{"compound": "Mg2ZnS3", "space_group": "Cc", "method": "ωB97X", "calculated smallest direct gap [eV]": 8.784}
{"compound": "Hf₂GaN", "space_group": "R3m", "system": "at 10 GPa", "method": "PBEsol", "resistivity from phonons at 300 K (in the basal plane) [μΩ cm]": 16.36, "resistivity from phonons at 300 K (along c) [μΩ cm]": 29.92, "electron-phonon coupling constant λ": 0.316, "electrons' mean free path at 300 K [nm]": 8.375}